Calculated properties

crystal & system & method & remark & largest harmonic vibrational wave number ν̃ [cm⁻¹] \\
\hline
AlCl(H2O)5²⁺ (aq) & singlet octahedral complex & B3LYP-D4/C-PCM with no outer waters & - & 3813 \\
aqueous [VOF2(OH)(H2O)2] & distorted octahedral, singlet & B3LYP-D4/C-PCM with no outer waters & - & 3840 \\
water-solvated anion C$_{2}$H$_{2}$N$_{3}$⁻ & singlet; ligand, in any protonation state: 1,2,4-triazole & B3LYP-D4/C-PCM with no outer waters & - & 3214 \\
aqueous [Hg(C2H5NO2)(OH)]⁺ & distorted T-shaped, singlet, ligand bound by 1 amine N and 1 carboxyl O, protonated at carboxyl O; ligand, in any protonation state: glycinate & B3LYP-D4/C-PCM with no outer waters & - & 3763 \\
[TiF$_{4}$(H$_{2}$O)$_{2}$] in aqueous solution & singlet octahedral complex & B3LYP-D4/C-PCM with no outer waters & - & 3819 \\
[Fe(H$_{2}$O)$_{6}$]³⁺(aq) & octahedral, spin multiplicity 6 & B3LYP-D4/C-PCM with no outer waters & - & 3788 \\
[SnCl$_{2}$(H$_{2}$O)$_{4}$]²⁺ dissolved in water & singlet octahedral complex & B3LYP-D4/C-PCM with no outer waters & - & 3743 \\
[Cu(C$_{6}$H$_{4}$O$_{2}$)$_{2}$]2− in water & square planar, doublet, ligand bound by 4 phenolic O; ligand, in any protonation state: catecholate & B3LYP-D4/C-PCM with no outer waters & - & 3182 \\
[Fe(C$_{6}$H$_{5}$N$_{3}$)(OH)(H$_{2}$O)$_{4}$]²⁺ dissolved in water & octahedral, sextet, ligand bound by 1 ring N, protonated at ring N; ligand, in any protonation state: benzotriazole & B3LYP-D4/C-PCM with no outer waters & - & 3814 \\
[Sn(C$_{6}$H$_{4}$O$_{2}$)(OH)$_{2}$(H$_{2}$O)$_{2}$] in aqueous solution & octahedral, singlet, ligand bound by 2 phenolic O; ligand, in any protonation state: catecholate & B3LYP-D4/C-PCM with no outer waters & - & 3793 \\
[Hf(NO$_{2}$)(OH)$_{3}$(H$_{2}$O)$_{2}$] in aqueous solution & distorted octahedral, singlet, ligand bound by 1 O; ligand, in any protonation state: nitrite & B3LYP-D4/C-PCM with no outer waters & - & 3844 \\
[Co(C$_{3}$H$_{4}$N$_{2}$)(OH)(H$_{2}$O)$_{4}$]²⁺ dissolved in water & octahedral, singlet, ligand bound by 1 ring N, protonated at ring N; ligand, in any protonation state: pyrazole & B3LYP-D4/C-PCM with no outer waters & - & 3793 \\
aqueous [As(C2H4NO2)(OH)2] & seesaw, singlet, ligand bound by 1 amine N and 1 carboxyl O; ligand, in any protonation state: glycinate & B3LYP-D4/C-PCM with no outer waters & - & 3763 \\
[VOF$_{2}$(HF)$_{2}$(H$_{2}$O)]⁺(aq) & distorted octahedral structure, 2S + 1 = 1 & B3LYP-D4/C-PCM with no outer waters & - & 3804 \\
aqueous [Si(C2H3NO2)(OH)3]⁻ & trigonal bipyramidal, singlet, ligand bound by 1 O on N and 1 carbonyl O; ligand, in any protonation state: acetohydroxamate & B3LYP-D4/C-PCM with no outer waters & - & 3825 \\
neutral complex [PtCl2(OH)2(H2O)2] in water & singlet octahedral complex & B3LYP-D4/C-PCM with no outer waters & - & 3750 \\
aqueous [Sr(C2H4O7P2)(H2O)5]²⁻ & distorted square antiprismatic, singlet, ligand bound by 1 alcohol OH and 2 phosphoryl O, protonated at coordinated alcohol O; ligand, in any protonation state: 1-hydroxyethane-1,1-diphosphonate & B3LYP-D4/C-PCM with no outer waters & - & 3848 \\
aqueous [Y(H2O)8]³⁺ & square antiprismatic, singlet & B3LYP-D4/C-PCM with no outer waters & - & 3833 \\
C$_{6}$H$_{6}$N$_{3}$⁺(aq) & singlet, protonated at ring N ×2; ligand, in any protonation state: benzotriazole & B3LYP-D4/C-PCM with no outer waters & - & 3548 \\
[Sr(C$_{2}$H$_{4}$NO$_{2}$)(H$_{2}$O)$_{7}$]⁺(aq) & dodecahedral, singlet, ligand bound by 1 carboxyl O; ligand, in any protonation state: glycinate & B3LYP-D4/C-PCM with no outer waters & - & 3855 \\
[TiOCl$_{2}$(H$_{2}$O)$_{3}$] in aqueous solution & distorted octahedral structure, 2S + 1 = 1 & B3LYP-D4/C-PCM with no outer waters & a structure keeps a stray imaginary mode & 3840 \\
[Cu(C$_{6}$H$_{12}$NO$_{4}$)(H$_{2}$O)] in aqueous solution & roughly tetrahedral, singlet, ligand bound by 1 alcohol OH, 1 amine N and 1 carboxyl O, protonated at alcohol O and coordinated alcohol O; ligand, in any protonation state: bicinate & B3LYP-D4/C-PCM with no outer waters & - & 3798 \\
aqueous [Sn(NO3)(OH)3(H2O)2] & octahedral, singlet, ligand bound by 1 O; ligand, in any protonation state: nitrate & B3LYP-D4/C-PCM with no outer waters & - & 3801 \\
[Pb(C$_{3}$H$_{4}$N$_{2}$)(OH)(H$_{2}$O)$_{2}$]⁺(aq) & distorted seesaw, singlet, ligand bound by 1 ring N, protonated at ring N; ligand, in any protonation state: pyrazole & B3LYP-D4/C-PCM with no outer waters & - & 3832 \\